DFT results

compound, case, method, remark, result
amorphous-phase InGaZnO4, "In atom (bonded to 6 O; 3.88 Å from the defect) at an O vacancy holding one H (charge +1; as H on metal; the missing O was bonded to 1 In, 1 Ga and 1 Zn; nearest metals Zn at 2.0 Å, Ga at 2.0 Å, In at 2.5 Å, Ga at 2.7 Å and Ga at 3.1 Å)", HSE06 on r2SCAN geometries, "such values missed their lab check, which had only other elements; a learned potential made the glass", nuclear quadrupole interaction constant C_Q(¹¹⁵In) -102 MHz
α-quartz SiO2(0001) surface at a geminal hydroxyl coverage of 9.7 nm⁻², "O atom (in CH2O; bonded to C, and to Si of the surface; accepting an H bond from O) of reacted HCHO (turned into CH3O2 (with OH from the slab, on Si)), at a coverage of 0.70/nm²", r2SCAN ΔSCF on r2SCAN+rVV10 geometries, not checked against measurements; other products may be lower, O 1s XPS chemical shift referenced to the O atom bonded to C in the free HCHO molecule -1.20 eV; initial-state contribution to the O 1s core-level shift relative to O bonded to C in gas-phase HCHO 0.49 eV; final-state effect on the O 1s core-electron binding energy shift from O bonded to C in gaseous HCHO -1.69 eV